Simulation summary

PBEsol predicts that a neutral La-on-Ca antisite in CaLa2SbN (space group P4/mmm) (40-atom cell) has an average DOS within approximately ±0.4 eV of the Fermi level of 0.641 states/eV per atom. PBEsol+SOC gives a neutral Rh vacancy defect (VRh) (next to 8 Rh and 4 Zn) in tetragonal intermetallic IrRh6Zn (space group #123) (32-atom cell) an average DOS within approximately ±0.4 eV of the Fermi level of 1.107 states/eV per atom. r2SCAN gives a neutral Ge vacancy in Sc3Ag4Ge2 (space group P31m) (27-atom cell) an average DOS within approximately ±0.4 eV of the Fermi level of 0.500 states/eV per atom. HSE06 gives a Ga substitutional on Sn (GaSn) in orthorhombic SiSn (space group #53) (1 in 16) an average DOS within approximately ±0.4 eV of the Fermi level of 0.070 states/eV per atom.